Calculated properties

We ran LAK on r2SCAN geometries on an O atom (bonded to 2 In and 2 Ga; to 2 In and 1 Ga without the defect; 3.41 Å from the defect) at interstitial H (charge -1; as a hydroxyl; nearest metals Ga at 2.4 Å, In at 2.5 Å, Zn at 2.6 Å, In at 2.6 Å and Ga at 3.5 Å) in amorphous InGaZnO4 (cooled at 3 K/ps) (remark: such values missed their lab check; a learned potential made the glass; metals trap two of the electrons, and in HSE06 such forms are almost never as stable as charge +1; includes a lasting rearrangement of the glass) and found that its quadrupole coupling C_Q of ¹⁷O is -1.49 MHz.